DFT results

BePb₃STe₃ (R3m, No. 160) / HSE / theoretical smallest direct gap: 1.468 eV
GeSnS3Te (P3m1), -1.5% biaxial strain in the (0001) plane / DFT-LDA / volume: 21.4 Å³ per atom
Se₂F (C2/m, No. 12) / r2SCAN+D3(BJ) / lowest optical phonon at the zone centre (negative if imaginary): 31.77 cm⁻¹
BaO2 (Cmcm), -1.2% uniaxial strain along [010] / HSE / theoretical band gap: 4.22 eV